{"formula": "monoclinic KNaCd3O4", "sg": "Cm", "xc": "r2SCAN", "nearest neighbours (Cd–O) [Å]": 2.11, "nearest neighbours (Na–O) [Å]": 2.22, "nearest neighbours (K–O) [Å]": 2.84}
{"formula": "trigonal NaLiNb2Se4", "sg": "P-3m1", "xc": "r2SCAN", "nearest neighbours (Nb–Se) [Å]": 2.63, "nearest neighbours (Li–Se) [Å]": 2.68, "nearest neighbours (Na–Se) [Å]": 2.92}
{"formula": "monoclinic V6MoCr3", "sg": "P21/m", "xc": "r2SCAN", "nearest neighbours (V–Cr) [Å]": 2.51, "nearest neighbours (V–V) [Å]": 2.51, "nearest neighbours (V–Mo) [Å]": 2.57}
{"formula": "hexagonal YNi2In3", "sg": "P6/mmm", "xc": "r2SCAN", "nearest neighbours (Ni–In) [Å]": 2.64, "nearest neighbours (Y–Ni) [Å]": 3.30}
{"formula": "tetragonal Sc2Ni3PtSi4", "sg": "P-4m2", "xc": "r2SCAN", "nearest neighbours (Ni–Si) [Å]": 2.20, "nearest neighbours (Pt–Si) [Å]": 2.38, "nearest neighbours (Sc–Si) [Å]": 2.92}
{"formula": "tetragonal MoRu2Zn", "sg": "P4/mmm", "xc": "r2SCAN", "nearest neighbours (Ru–Zn) [Å]": 2.63, "nearest neighbours (Mo–Ru) [Å]": 2.64}
{"formula": "rhombohedral Ti3Sn2V(PO4)6", "sg": "R3", "xc": "r²SCAN+U", "nearest neighbours (P–O) [Å]": 1.51, "nearest neighbours (Ti–O) [Å]": 1.89, "nearest neighbours (V–O) [Å]": 1.94, "nearest neighbours (Sn–O) [Å]": 2.22}
{"formula": "CaNiRuGa2", "sg": "I-4m2", "xc": "r2SCAN", "nearest neighbours (Ni–Ga) [Å]": 2.40, "nearest neighbours (Ru–Ga) [Å]": 2.40, "nearest neighbours (Ca–Ga) [Å]": 3.23}